DFT results

[PBEsol+DMFT] AsC2V4Zn (P-6m2, hexagonal), [11-20] axis strained uniaxially by -1.5%: maximum PM-phase persistent d-shell moment = 0.145 μ_B, highest instantaneous on-site magnetic moment of the d electrons = 1.808 μ_B, quasi-particle mass in units of the bare band mass = 1.212